Computed values

| Crystal | Symmetry | Theory | Result |
|---|---|---|---|
| Ba2InGa2As4 | C2/m, no. 12 | r2SCAN+rVV10 | mean imaginary part of the interband dielectric function from 800 to 2500 nm 9.3 |
| CrFe2Zn | Cmm2, no. 35 | DFT-r2SCAN | net magnetic moment μ 1.1 Bohr magnetons per atom |
| RbNa2CuS2 | I4/mmm, no. 139 | r2SCAN+rVV10 | valence-band separation Ev1 − Ev2 0.00 eV |
| Y8RuAu2 | C2/m, no. 12 | DFT-r2SCAN | saturation magnetisation μ_0M_s 0.024 T; spin polarization at the Fermi level 19 % |
| Zn2AuInS4 | I-42m, no. 121 | DFT-r2SCAN | n(In 5p) per atom summed over filled states 1.6; n(S 3p) per atom summed over filled states 5.0; centre of gravity of the occupied S 3p states with respect to the top of the valence band -3.37 eV |
| Sc12Mg3Hf | P4/mmm, no. 123 | DFT-r2SCAN | net magnetic moment μ 0.0 Bohr magnetons per atom |
| Tl3WI2Br6 | P-1 | r2SCAN+U+rVV10 | W-projected spin moment magnitude from a calculation with spin-orbit coupling 1.37 μB; I-projected spin moment magnitude from a calculation with spin-orbit coupling 0.17 μB |
| Zr8Fe2Ni | C2/m, no. 12 | DFT-r2SCAN | Zr 4d partial density of states at the Fermi level per eV per Zr atom 0.85; Fe 3d partial density of states at the Fermi level per eV per Fe atom 0.55; Ni 3d partial density of states at the Fermi level per eV per Ni atom 0.60 |
| MgV2I6 | C2/m, no. 12 | r2SCAN+U+rVV10 | V-projected spin moment magnitude from a calculation with spin-orbit coupling 2.71 μB |
| NaCuPu2O8 | P-1, no. 2 | DFT-r2SCAN | net magnetic moment μ 0.0 Bohr magnetons per atom |
| Mg5Rh6As | Immm, no. 71 | DFT-r2SCAN | R(450 nm) 51 %; R(550 nm) 55 %; R(633 nm) 57 %; R(650 nm) 58 % |
| K5IBr4 | I4/mmm | r2SCAN+rVV10 | avg. Bader vol. (K) 22.2 Å³; avg. Bader vol. (I) 57.2 Å³; avg. Bader vol. (Br) 49.5 Å³ |